DFT results

LAK predicts that the (10-11) face of magnesium phosphide (Mg3P2) (No. 164) (12.5 Å thick film) (remark: doubtful: it includes the strain energy of another functional's geometry) has a surface energy of 0.96 J/m².
r2SCAN meta-GGA predicts that the (010) face of indium monoselenide (InSe) (No. 58) (5.5 Å thick film) (remark: doubtful: it includes the strain energy of another functional's geometry) has a surface energy of 0.48 J/m².
PBE+D3(BJ) predicts that the (010) face of silicon dioxide (SiO2) (No. 9) (13.2 Å thick film) (remark: doubtful: it includes the strain energy of another functional's geometry) has a surface energy of 1.81 J/m². When SiO2 (phase not stated) is measured, the mean surface energy is 0.307 J/m² (silica).
MACE-MPA-0 (machine-learned potential) predicts that the (11-20) surface of Zn2STe (R3m) (4.0 Å film) has a surface energy of 0.16 J/m².